DFT (PBEsol) gives CaGe (space group Cmcm) (-1.5% biaxial strain in the (001) plane) (remark: without LO-TO splitting) a highest zone-center phonon frequency of 231 cm⁻¹.